{"formula": "Hf₂NbTiO₈", "sg": "#121", "xc": "DFT-PBEsol", "magnetic moment [Bohr magnetons per atom]": 0.1}
{"formula": "Fe₄CoPdNi₂", "sg": "#38", "case": "ε_biax = +4.5% in the (001) plane", "xc": "DFT-PBE", "magnetic moment [Bohr magnetons per atom]": 1.8}
{"formula": "MnAl", "sg": "Pm-3m", "xc": "DFT-PBE", "magnetic moment [Bohr magnetons per atom]": 0.9}
{"formula": "AuCo₃In₄", "sg": "#156", "xc": "vdW-DF-C09", "magnetic moment [Bohr magnetons per atom]": 0.5}